Simulation summary

Al₂NiIr₂MnZr₂ (P-4m2); PET-OMat-S (machine-learned potential); compression modulus: 173 GPa
La-Ru-Al compound La₃RuAl (Fmmm); PET-OMat-S (machine-learned potential); compression modulus: 50 GPa
Zr-V-Cr-Mn compound Zr₆VCrMn₈ (I4/mmm); GGA-PBEsol (remark: doubtful); compression modulus: 159 GPa
lutetium chromium copper oxide LuCr₄Cu₃O₁₂ (Im-3); SevenNet-0 (machine-learned potential); compression modulus: 204 GPa
SrCa3MgIn3 (R-3m), R-3m order with 50% unlike pairs; SevenNet-0 (machine-learned potential); compression modulus: 31 GPa
Hf3Zr3PtPd (R3); GGA-PBEsol; compression modulus: 140 GPa
W6AgSe8 (R-3); SevenNet-l3i5 (machine-learned potential); compression modulus: 48 GPa
ordered ZnS₀.₅Se₀.₂₅Te₀.₂₅ (Ama2); Stillinger-Weber (force field); compression modulus: 86 GPa